{"compound": "monoclinic zirconium oxide", "space_group": "P2_1/c, monoclinic", "system": "Hf on the Zr site complexed with F on the O site, charge 0, spin 1/2, on the O site with 3 Zr at a mean 2.09 Å, about C1 symmetry, nucleus: Zr with 7 O at 2.09 to 2.28 Å, 3.37 Å from the atom with the most spin", "method": "HSE06 hybrid DFT", "remark": "hardly checked against measurements for such a metal; much of the isotropic part may be the PAW potential's error; the isotropic part is numerically unsure by about 3 MHz; the orbital term is left out, and may be large; the isotropic part lacks core polarization", "principal ⁹¹Zr hyperfine value (smallest in size) [MHz]": 12.1, "principal ⁹¹Zr hyperfine value (middle in size) [MHz]": 23.6, "principal ⁹¹Zr hyperfine value (largest in size) [MHz]": 26.9}